According to r2SCAN on r2SCAN+rVV10 geometries, a C atom (bonded to H and 2 C; one of 3 alike) of intact adsorbed pyridine on dried a-SiO2 slab with a free OH coverage of 1.4 nm⁻² and strained Si exposed at the surface (adsorbate coverage of 0.69 per nm²) (remark: one small patch, and a learned potential made the glass; the surface is metastable, as it has a lower form; less sure, as electrons probably drifted into a level that the hole pulls down) has a Bader charge of C (with the core hole, counting its charge) of -1.24 e and an adsorbate's gain of Bader electrons with the core hole (which overstates the charge transfer) of 0.13.